{"formula": "chalcopyrite CdGeAs2(110) slab", "case": "slab thickness = 8.4 Å", "xc": "MACE-MPA-0 (machine-learned potential)", "surface energy [J/m²]": 0.4}
{"formula": "HfZrSi2", "sg": "P21/c", "case": "(100) surface, 12.2 Å film", "xc": "r2SCAN+SOC", "remark": "doubtful: it includes the strain energy of another functional's geometry", "surface energy [J/m²]": 2.0}
{"formula": "Au", "sg": "Fm-3m", "case": "(111) surface, 9.4 Å film", "xc": "PBEsol+D3(BJ)", "remark": "doubtful: it includes the strain energy of another functional's geometry", "surface energy [J/m²]": 1.8, "observed": "Au (Fm-3m): mean surface energy = 1.39 J/m² (at the melting point)"}
{"formula": "Ba2YNbO6", "sg": "Fm-3m", "case": "(110) surface, 8.9 Å film", "xc": "SevenNet-0+D3(BJ) (machine-learned potential)", "surface energy [J/m²]": 1.4}